GaNiCoTi [F-43m], molybdenum substitutional on titanium, substitution level 1/8 by PBEsol → electronic density of states near the Fermi level (within about 0.4 eV) 0.891 states/eV per atom, spin polarization P close to the Fermi level -5.90 %, total spin moment ms of the cell 3.934 μ_B, max. atomic spin moment ms 0.638 μ_B